First-principles data

formula; symmetry; system; functional; remark; distance between the Li-F neighbours that the load stretches most (at 15% tensile strain) [Å]; distance between the Li-F neighbours that the load stretches most (at 17.5% tensile strain) [Å]; distance between the Li-F neighbours that the load stretches most (at 20% tensile strain) [Å]; distance between the Li-F neighbours that the load stretches most (at 22.5% tensile strain) [Å]; distance between the Li-F neighbours that the load stretches most (at 25% tensile strain) [Å]; distance between the Li-F neighbours that the load stretches most (at 27.5% tensile strain) [Å]
LiF; Fm3̄m, #225; in tension along [110], other stresses relaxed; r2SCAN; past the first instability in r2SCAN; 2.151; 2.180; 2.211; 2.241; 2.272; 2.305